Calculated properties

We ran r²SCAN with HSE06 band edges on Ni on amorphous Al2O3 (remark: a learned potential made the glass; doubtful) and found that its hole barrier is 3.83 eV. We ran r²SCAN with HSE06 band edges on HfSiO4 with a Zr3Pt metal gate (remark: a learned potential made the glass; doubtful) and found that its hole barrier is 4.89 eV. We ran r²SCAN with HSE06 band edges on HfO2 with an AlMo metal gate (remark: a learned potential made the glass; doubtful) and found that its hole barrier is 4.18 eV. When In3Zn on amorphous HfO2 is calculated with r²SCAN with HSE06 band edges (remark: a learned potential made the glass; doubtful), the hole barrier is 3.96 eV. When amorphous B0.9Hf0.1O1.55 on GaN is calculated with r²SCAN with hybrid band edges (remark: a learned potential made the glass), the hole barrier is 1.94 eV. When Pmmn Cu3Sn(001) on I4mm Pb2ZrTiO6(100) [perovskite (110)] is calculated with r²SCAN+rVV10 with HSE06 band edges (remark: this method failed a lab check: a barrier's change between two metals on one substrate), the hole barrier is 2.17 eV. When HfO2 with a La3Cu metal gate is calculated with r²SCAN with HSE06 band edges (remark: a learned potential made the glass; doubtful), the hole barrier is 4.58 eV. We ran r²SCAN with hybrid band edges on amorphous Al0.6Si0.4O1.24N0.31 on GaN (remark: a learned potential made the glass) and found that its hole barrier is 0.547 eV. We ran r²SCAN+rVV10 with HSE06 band edges on PbS(110) (Fm-3m) contacted by Fe2B(101) (I4/mcm) (remark: this method failed a lab check: a barrier's change between two metals on one substrate) and found that its hole barrier is 0.685 eV. We ran r²SCAN with HSE06 band edges on HfO2 with a Ta3Sc metal gate (remark: a learned potential made the glass; doubtful) and found that its hole barrier is 4.43 eV. When Cmcm Fe3Al2Si4(010) on R-3m Bi2Se3(0001) is calculated with r²SCAN+rVV10 with HSE06 band edges (remark: this method failed a lab check: a barrier's change between two metals on one substrate), the hole barrier is 1.00 eV. We ran r²SCAN+rVV10 with HSE06 band edges on monolayer Bi2Te3 on TiN(110) (remark: this method failed a lab check: a barrier's change between two contacts, against spectra) and found that its hole barrier is 1.54 eV. We ran r²SCAN with HSE06 band edges on ZrO2 with a Ru metal gate (remark: a learned potential made the glass; doubtful) and found that its hole barrier is 3.50 eV. We ran r²SCAN with HSE06 band edges on Al2O3 with a NbV metal gate (remark: a learned potential made the glass; doubtful) and found that its hole barrier is 4.65 eV. When Al2O3 with a NbNi metal gate is calculated with r²SCAN with HSE06 band edges (remark: a learned potential made the glass; doubtful), the hole barrier is 4.47 eV. When GaN with an Al0.9Ti0.1O1.55 overlayer is calculated with r²SCAN with hybrid band edges (remark: a learned potential made the glass), the hole barrier is 1.33 eV. We ran r²SCAN with hybrid band edges on GaN with a Ta0.6Al0.4O2.1 overlayer (remark: a learned potential made the glass) and found that its hole barrier is 1.42 eV. We ran r²SCAN with hybrid band edges on 4H-SiC with a Ti0.8Mg0.2O1.8 overlayer (remark: a learned potential made the glass) and found that its hole barrier is 2.17 eV. We ran r²SCAN with hybrid band edges on GaN with a P0.7Hf0.3O2.35 overlayer (remark: a learned potential made the glass) and found that its hole barrier is 1.81 eV. When HfO2 with a CdHf metal gate is calculated with r²SCAN with HSE06 band edges (remark: a learned potential made the glass; doubtful), the hole barrier is 4.32 eV. When GaN with an Al0.8B0.2O0.91N0.39 overlayer is calculated with r²SCAN with hybrid band edges (remark: a learned potential made the glass), the hole barrier is 0.300 eV. When Ba on amorphous HfSiO4 is calculated with r²SCAN with HSE06 band edges (remark: a learned potential made the glass; doubtful), the hole barrier is 5.13 eV. When ZrO2 with a Zr3Y metal gate is calculated with r²SCAN with HSE06 band edges (remark: a learned potential made the glass; doubtful), the hole barrier is 4.25 eV. When GaN with a Si0.6Al0.4O1.8 overlayer is calculated with r²SCAN with hybrid band edges (remark: a learned potential made the glass), the hole barrier is 1.54 eV. When the single-layer Bi2Se3/Ta(111) interface is calculated with r²SCAN+rVV10 with HSE06 band edges (remark: the sheet didn't stay whole; this method failed a lab check: a barrier's change between two contacts, against spectra), the hole barrier is 1.23 eV. When GaN with a SixTi1−xO2 (x = 0.7) overlayer is calculated with r²SCAN with hybrid band edges (remark: a learned potential made the glass), the hole barrier is 2.42 eV. We ran r²SCAN with hybrid band edges on GaN with a Sr0.6Y0.4O1.2 overlayer (remark: a learned potential made the glass) and found that its hole barrier is 0.488 eV. When SiO2 with an OsTi metal gate is calculated with r²SCAN with HSE06 band edges (remark: a learned potential made the glass; doubtful), the hole barrier is 5.39 eV. When AlPd on amorphous HfO2 is calculated with r²SCAN with HSE06 band edges (remark: a learned potential made the glass; doubtful), the hole barrier is 4.01 eV. When HfO2 with an AlSc metal gate is calculated with r²SCAN with HSE06 band edges (remark: a learned potential made the glass; doubtful), the hole barrier is 4.52 eV. When Al2O3 with a Re3Cr metal gate is calculated with r²SCAN with HSE06 band edges (remark: a learned potential made the glass; doubtful), the hole barrier is 4.08 eV. When BiF3(010) (Pnma) contacted by Co2B(110) (I4/mcm) is calculated with r²SCAN+rVV10 with HSE06 band edges (remark: this method failed a lab check: a barrier's change between two metals on one substrate), the hole barrier is 4.25 eV.